[r2SCAN+rVV10] cubic TiVRhGa (space group F-43m), Cu incorporated on the Rh sublattice, sublattice concentration 1/8: theoretical largest gap near EF = 0.285 eV, theoretical energy of the lowest unoccupied state relative to the highest occupied state = 0.285 eV